Calculated properties

crystal & space group & method & result \\
\hline
CuInTeS & Cc & r²SCAN+rVV10 & density 5.61 g/cm³; energy above competing phases 23 meV/atom; cohesive energy 3.55 eV/atom \\
FeB-type YPt & - & DFT-PBEsol & density 11.01 g/cm³; energy above competing phases -91 meV/atom; states at Fermi level 0.57 per eV per atom \\